DFT results

| formula | symmetry | case | theory | remark | result |
|---|---|---|---|---|---|
| α-aluminium oxide | R$\bar{3}$c, no. 167 | $\mathrm{C_{Al}}$–$\mathrm{Mg_{Al}}$ complex, charge +3, spin 3/2, about C1 symmetry, nucleus: Mg with 6 O at 1.94 to 2.11 Å, part of the defect, 3.57 Å from the atom with the most spin | PBEsol on HSE06 geometries | the ground state is unsure | quadrupole coupling eQVzz/h of ²⁵Mg 9.93 MHz; net spin on the atom (in its Voronoi cell) 0.000 electrons |
| rhombohedral LaAlO3 | R-3c | Cr on Al's site, net spin 1 μB at charge +2 and 2 μB at charge +1 | DD-r2SCAN | a lower electronic state was found; such values missed their lab check | emission width at 0 K (electron capture at charge +2) 0.56 eV |
| amorphous mixed oxide of indium, gallium and zinc in the atomic proportions 1:2:1 | - | O atom (bonded to 2 In and 2 Zn; 3.68 Å from the defect) at an O vacancy holding one H (charge +1; as H on metal; the missing O was bonded to 1 In, 1 Ga and 1 Zn; nearest metals Ga at 1.8 Å, Zn at 2.3 Å, In at 2.6 Å, Ga at 3.2 Å and Zn at 3.3 Å) | r2SCAN meta-GGA | such values missed their lab check; a learned potential made the glass | quadrupole coupling C_Q of ¹⁷O 1.01 MHz; field-gradient asymmetry η 0.89 |
| Si2H6 adsorbed on Si-terminated C54-TiSi2(111) precovered with 10.3 CH3 per nm² | - | 1.36 nm² cell | rev-vdW-DF2 | this method missed its lab check on clean surfaces; the surface itself rearranges; the layer rearranges into a lower form than its reference; an adsorbed state may be short-lived; the layer has a lower arrangement that the search missed; may include a further rebuilding of the surface | adsorption energy (negative if bound) -0.31 eV |
| perovskite SrZrO$_{3}$ with 2 Bi substituting for Sr and 1 Sr vacancy per 8 formula units | - | lowest arrangement found, stress-free, space group Pm, pseudocubic axes a ≤ b ≤ c, single domain at 0 K and fixed strain | r2SCAN+rVV10 with PBEsol's Born charges and ε∞ | this method missed its lab check; the cell is polar, so this may be a frozen ferroelectric's response | mean static permittivity 38.4; static permittivity along a 46.7; static permittivity along b 31.1; static permittivity along c 37.5 |
| the gas-phase ligand exchange Al(CH3CH(CH3)O)(CH3)2 + GeH4 → AlH(CH3)2 + GeH3OCH(CH3)2 | - | - | transition-state theory with Eckart tunneling on ωB97M-V//ωB97X-D3(BJ) | not checked against measurements; in ωB97M-V at 300 °C it's limited by the products' separation, so only an upper bound | log10 of the reaction probability per collision (100 °C, high-pressure limit) -16.0; log10 of the reaction probability per collision (200 °C, high-pressure limit) -12.3; log10 of the reaction probability per collision (300 °C, high-pressure limit) -10.1; log10 of the reaction probability per collision (400 °C, high-pressure limit) -9.1 |
| Mo(acac)3 on Mo(110) precovered with 14.3 × 10¹⁴ Al atoms/cm² | - | 1.75 nm² cell, acac: acetylacetonate | r2SCAN+rVV10//rev-vdW-DF2 | the same calculation in rev-vdW-DF2 missed its lab check on clean surfaces | adsorption energy (negative if bound) -0.64 eV |
| monoclinic HfO2 | P21/c | La on Hf's site next to Zr on Hf's site, charge +1, spin 1, about C1 symmetry, nucleus: Zr with 7 O at 2.05 to 2.20 Å, part of the defect, 2.05 Å from the atom with the most spin | r2SCAN on HSE06 geometries | the isotropic part is numerically unsure by about 3 MHz; the isotropic part lacks core polarization; in a test radical the isotropic part was over 25% off the all-electron value | isotropic ⁹¹Zr hyperfine coupling a 6.41 MHz |
| amorphous mixed oxide of indium, gallium and zinc in the atomic proportions 4:1:1 | - | O atom (bonded to 1 In, 1 Ga and 1 Zn; to 1 In, 1 Ga and 2 Zn without the defect; 3.29 Å from the defect) at an O vacancy holding one H (charge +1; as H on metal; the missing O was bonded to 3 In; nearest metals In at 2.1 Å, In at 2.3 Å, In at 2.5 Å, In at 3.1 Å and In at 3.2 Å) | HSE06 on r2SCAN geometries | such values missed their lab check; a learned potential made the glass | quadrupole coupling C_Q of ¹⁷O -3.19 MHz |
| interstitial Cl in amorphous Ga-Zn oxide (Ga:Zn = 1:2) | - | mean over sites | DD-PBE0 | a learned potential made the glass; not checked against measurements; a lower hop is often missed; one hop doesn't show how mobile it is | lowest single-hop barrier (charge -1, Cl moves to another place) 0.88 eV |
| indiffusion of atomic hydrogen at the cobalt/silicon-terminated CoSi$_{2}$(110) surface | - | the most weakly bound atom of an adsorbed layer of 9.9 H atoms/nm² (8 per cell), with the others left on the surface, from its most stable site up to 2.15 Å deep to that 2.15 to 4.3 Å deep, no tunneling | r2SCAN+rVV10 + harmonic transition-state theory on rescaled rev-vdW-DF2 geometries and vibrations | not checked against measurements | log10 of the rate constant in s⁻¹ (200 °C) 10.6; log10 of the rate constant in s⁻¹ (300 °C) 11.1; log10 of the rate constant in s⁻¹ (400 °C) 11.4 |
| Rh | Fm-3m | Ti-O pair (Ti on Rh's site and interstitial O), 108-site supercell, 4.18 Å apart, sharing 1 host neighbour, O beside 4 Rh | r2SCAN meta-GGA | not checked against measurements; the interaction reaches far, so further shells and periodic images may matter | binding energy (positive if they attract) 0.090 eV |